DFT results

AlVO4 (F-43m) was studied in HSE06 hybrid DFT, where its volume equals 20.8 Å³ per atom.
Within DFT-LDA, Mg$_3$Hg$_3$Se$_4$Te$_2$ (P3m1) (remark: doubtful: it includes the strain energy of another functional's geometry) is found to have a formation energy of -0.61 eV per atom.